Simulation summary

Calculations on L10 CoPt ((001) plane strained biaxially by -0.75%) with LDA (remark: doubtful) yield an energy difference ΔE with respect to the unstrained lattice of 2.016 meV atom⁻¹.

Calculations on Bi$_{2}$O$_{2}$S (space group Pnnm) ((100) biaxial strain, ε$_{∥}$ = +1.5%, ε$_{⊥}$ = 0) with r²SCAN yield an electron effective mass m* of 0.22 m_e.

Calculations on La3Al15Si5O37 (space group Cc) with LDA (remark: doubtful: it includes the strain energy of another functional's geometry) yield an E$_{f}$ of -3.33 eV atom⁻¹.

Calculations on Al$_{4}$N$_{3}$As (space group Cm) with HSE06 (remark: doubtful) yield a calculated minimum direct band gap of 0.398 eV.

Calculations on C$_{5}$FeO$_{5}$ (space group C2/c) with optB86b-vdW yield an electron effective mass m* of 4.58 m_e.

Calculations on CrPt$_{5}$ (space group P4/mmm) with GGA-PBEsol yield a Debye characteristic temperature from elastic data of 309.0 K.

With LAK, we obtain for Hf3ZrFe4 (space group I4/mmm) (I4/mmm order with 50% unlike pairs) (remark: doubtful: it includes the strain energy of another functional's geometry) an energy relative to the ordered P4/mmm structure of -0.176 meV atom⁻¹.

With OFR2, we obtain for Ti$_{4}$AlC$_{2}$Te (space group P$\bar{6}$m2) a volume per atom of 14.4 Å³/atom.

With MS-PBEl, we obtain for CuMn$_{2}$InS$_{4}$ (space group I$\bar{4}$2m) an electron effective mass m* of 0.33 m_e.

With GGA-PBEsol, we obtain for Cu$_{3}$Co$_{4}$Ni$_{5}$ (space group Pmm2) (P = 20 GPa) a total magnetic moment per atom of 0.75 μB/atom.

With vdW-DF-cx, we obtain for C$_{7}$Cl$_{9}$N (space group Fdd2) (remark: doubtful) a hole effective mass (harmonic mean over directions) of 3.211 m_e.

Calculations on KLaTi$_{2}$O$_{6}$ (space group Fm$\bar{3}$m) with LDA+U yield a bulk elastic modulus of 204 GPa.